First-principles data

At the GW (G₀W₀@LDA) level, ScAl2N3 in P3m1 (+2% biaxial strain in the (0001) plane) shows a computed direct band gap of 4.176 eV.